Simulation summary

Crystal & Space group & System & Theory & Remark & Result \\
\hline
Ca$_{2}$SiS$_{4}$ & #70 & Y at the Ca position, site fraction 1/8 & r2SCAN & - & substitution energy 1.10 eV \\
Fe$_{4}$Si$_{5}$Ge$_{3}$ & #5 & - & AM05 & doubtful: it includes the strain energy of another functional's geometry & E$_{f}$ -0.15 eV/atom \\
Ge$_{2}$Si$_{5}$C & #38 & neutral Si-site vacancy (site 3 of 4), 32-atom cell, μ$_{i}$ = μ$_{i}$(pure element) & HSE06 & doubtful: it includes the strain energy of another functional's geometry & ΔE$_{f}$ 2.10 eV \\
Fe-Ni compound FeNi$_{4}$ & #166 & Au at the Ni position (next to 3 Fe and 9 Ni), site fraction 1/28 & PBEsol+DMFT & - & long-time d-shell moment in the paramagnet (maximum over sites) 2.096 μ_B; largest instantaneous d-shell magnetic moment 2.518 μ_B \\
Cu$_{2}$CdSiS$_{4}$ & #121 & (100) surface, 10.8 Å slab & HSE06 & - & EA 4.73 eV \\
BaIr2B2 & I4/mmm & - & r2SCAN & - & volume 17.8 Å³ per atom \\
Ni-Cu-Al compound NiCu$_{4}$Al$_{2}$ & #160 & (11$\bar{2}$0) surface, 4.0 Å slab & PBEsol & - & surface energy σ 1.75 J/m^2 \\
Y8SbAs3Te4 & R-3m & neutral As vacancy, 32-atom cell, from the pure elements & PET-OMAD-S (machine-learned potential) & - & ΔE$_{f}$ 4.18 eV \\